{"compound": "InPO4", "space_group": "I-4, no. 82", "method": "SevenNet-0 (machine-learned potential)", "modulus of rigidity (Hill average) [GPa]": 11.44, "isotropic Young's modulus in the Voigt–Reuss–Hill (VRH) scheme [GPa]": 28.40, "c11 [GPa]": 41.04, "c12 [GPa]": -2.70, "c13 [GPa]": 14.84, "c33 [GPa]": 29.27}
{"compound": "Cs2RbRhCl6", "space_group": "Fm-3m", "method": "PET-MAD-S 1.6 (machine-learned potential)", "modulus of rigidity (Hill average) [GPa]": 9.11, "isotropic Young's modulus in the Voigt–Reuss–Hill (VRH) scheme [GPa]": 23.74, "c11 [GPa]": 51.27, "c12 [GPa]": 4.48, "c44 [GPa]": 4.25, "Hill-averaged Poisson ratio": 0.303}